Computed values

[DD-PBE0 on HSE06 geometries] m-HfO2, fluorine on the oxygen site neighboring a nitrogen interstitial defect, charge +1, spin 1/2, on the O site with 3 Hf at a mean 2.08 Å, about C1 symmetry, nucleus: Hf with 7 O at 2.07 to 2.29 Å and 1 N at 2.27 Å, 2.27 Å from the atom with the most spin (remark: this charge is never the stable one; the isotropic part lacks core polarization): isotropic hyperfine coupling constant of ¹⁷⁷Hf = -11.8 MHz, ¹⁷⁷Hf dipolar HFC A_dip (A∥ = A_iso + 2A_dip) = -0.26 MHz